Within HSE06, a Be_Si center in quartz (SiO2) [P3_221, #154] (total spin moment of 0 μB in the 0 charge state and 1 μB in the -1 charge state) (remark: the spin is unsure; a lower electronic state was found; one vibration describes it poorly; from an extrapolated curve; such barriers missed their lab check, and real ones can be far lower) is found to have a classical barrier for electron capture at charge state 0 (configuration-coordinate diagram) of 0.03 eV. Within DD-r2SCAN, vanadium (V, which isn't a vacancy) on Hf's site in monoclinic HfO2 [P21/c] (net spin 1 μB at charge +2 and 0 μB at charge +1) (remark: the same atoms are lower as another defect; the host also self-traps holes; from an extrapolated curve; such barriers missed their lab check, and real ones can be far lower) is found to have a hole capture barrier Eb (classical, CCD, initial charge state q = +1) of 0.04 eV and a Marcus activation energy for hole capture by the defect in charge state +1 of 0.05 eV. Within HSE06, a Pt_Si center in 4H-SiC (at the h site of Si, total magnetic moment 0 μ_B for q = +2 and 1 μ_B for q = +1) (remark: such barriers missed their lab check, and real ones can be far lower) is found to have a hole capture barrier Eb (classical, CCD, initial charge state q = +1) of 0.08 eV and a Marcus activation energy for hole capture by the defect in charge state +1 of 0.07 eV. Cu on Hf's site in HfZrO4 [Pc] (net spin 3 μB at charge 0 and 2 μB at charge -1) was studied in HISS (remark: the same atoms are lower as another defect; the spin is unsure; a lower electronic state was found; a real capture probably passes through an excited state; the host also self-traps holes; from an extrapolated curve; such barriers missed their lab check, and real ones can be far lower), where its hole capture barrier Eb (classical, CCD, initial charge state q = -1) equals 0.01 eV. An Au_i center in alpha-Al2O3 [R-3c, #167] (total spin moment of 0 μB in the +5 charge state and 1 μB in the +4 charge state) was studied in HSE06 (remark: the same atoms are lower as another defect; one charge is never the lowest (negative U); an unsure charge correction; such barriers missed their lab check, and real ones can be far lower), where its hole capture barrier Eb (classical, CCD, initial charge state q = +4) equals 0.29 eV and its Marcus activation energy for hole capture by the defect in charge state +4 equals 0.28 eV. Within HSE06, an Ir_Si center in beta-Si3N4 (total spin moment of 0 μB in the +1 charge state and 1 μB in the 0 charge state) (remark: such barriers missed their lab check, and real ones can be far lower) is found to have a hole capture barrier Eb (classical, CCD, initial charge state q = 0) of 0.30 eV and a Marcus activation energy for hole capture by the defect in charge state 0 of 0.24 eV. Within DD-r2SCAN, Au on Si's site next to Sb on Si's site in diamond cubic Si [Fd-3m] (net spin 1 μB at charge +1 and 2 μB at charge 0) (remark: the spin is unsure; from an extrapolated curve; such barriers missed their lab check, and real ones can be far lower) is found to have a classical barrier for electron capture at charge state +1 (configuration-coordinate diagram) of 1.52 eV and a hole capture barrier Eb (classical, CCD, initial charge state q = 0) of 0.09 eV. Within HISS, a substitutional technetium impurity at the gallium site in InGaZnO₄ [P2/m, #10] (ordered cation arrangement, net magnetization 1 μB (q = +3), 2 μB (q = +2)) (remark: such barriers missed their lab check, and real ones can be far lower) is found to have a classical barrier for electron capture at charge state +3 (configuration-coordinate diagram) of 1.23 eV, a Marcus barrier for electron capture in charge state +3 of 1.37 eV, a hole capture barrier Eb (classical, CCD, initial charge state q = +2) of 0.07 eV and a Marcus activation energy for hole capture by the defect in charge state +2 of 0.07 eV. A Ru_Ga center in GaP (total spin moment of 1 μB in the 0 charge state and 2 μB in the -1 charge state) was studied in DD-r2SCAN (remark: the spin is unsure; from an extrapolated curve; such barriers missed their lab check, and real ones can be far lower), where its classical barrier for electron capture at charge state 0 (configuration-coordinate diagram) equals 0.79 eV and its hole capture barrier Eb (classical, CCD, initial charge state q = -1) equals 2.19 eV. A V_In center in bixbyite In2O3 [Ia-3, #206] (6-fold O-coordinated In site, mean distance 2.19 Å, total magnetic moment 1 μB for q = 0 and 0 μB for q = -1) was studied in HSE06 (remark: one charge is never the lowest (negative U); a lower electronic state was found; such barriers missed their lab check, and real ones can be far lower), where its classical barrier for electron capture at charge state 0 (configuration-coordinate diagram) equals 0.18 eV and its Marcus barrier for electron capture in charge state 0 equals 0.16 eV. Within r2SCAN, a Mn_La center in hexagonal La2O3 [P-3m1, #164] (total spin moment of 1 μB in the +3 charge state and 2 μB in the +2 charge state) (remark: the spin is unsure; may be a broken-symmetry spin state; one charge would lose its carrier to a band; the host also self-traps holes; from an extrapolated curve; such barriers missed their lab check, and real ones can be far lower) is found to have a hole capture barrier Eb (classical, CCD, initial charge state q = +2) of 0.18 eV and a Marcus activation energy for hole capture by the defect in charge state +2 of 0.19 eV. Within DD-r2SCAN, a Mo_i center in GaN (net spin moment: 2 μB for charge +4, 3 μB for charge +3, metastable defect configuration for charge +4) (remark: from an extrapolated curve; such barriers missed their lab check, and real ones can be far lower) is found to have a classical barrier for electron capture at charge state +4 (configuration-coordinate diagram) of 1.50 eV. P on O's site in MgO [Fm-3m] (net spin 1 μB at charge 0 and 0 μB at charge -1) was studied in HSE06 (remark: the carrier changes its orbital on the way; such barriers missed their lab check, and real ones can be far lower), where its classical barrier for electron capture at charge state 0 (configuration-coordinate diagram) equals 1.21 eV, its Marcus barrier for electron capture in charge state 0 equals 1.25 eV and its Marcus activation energy for hole capture by the defect in charge state -1 equals 0.99 eV. Within HSE06, a V_Zr center in monoclinic ZrO2 [P2_1/c, #14] (total spin moment of 1 μB in the -3 charge state and 0 μB in the -4 charge state) (remark: one charge is never the lowest (negative U); the carrier changes its orbital on the way; such barriers missed their lab check, and real ones can be far lower) is found to have a classical barrier for electron capture at charge state -3 (configuration-coordinate diagram) of 0.51 eV and a Marcus barrier for electron capture in charge state -3 of 0.69 eV. Within HISS, a V_Ga center in beta-Ga2O3 (on Ga bonded to 4 O at 1.84 Å on average, magnetization 2 μB per cell at charge -1 and 1 μB per cell at charge -2, not the lowest-energy form at charge -1) (remark: one charge is never the lowest (negative U); from an extrapolated curve; such barriers missed their lab check, and real ones can be far lower) is found to have a classical barrier for electron capture at charge state -1 (configuration-coordinate diagram) of 0.48 eV. A Mn_Si center in zinc-blende Si0.5Ge0.5 (chemically ordered alloy, total spin moment of 4 μ_B in the -1 charge state and 5 μ_B in the -2 charge state) was studied in HSE06 (remark: the carrier changes its orbital on the way; from an extrapolated curve; such barriers missed their lab check, and real ones can be far lower), where its hole capture barrier Eb (classical, CCD, initial charge state q = -2) equals 1.05 eV.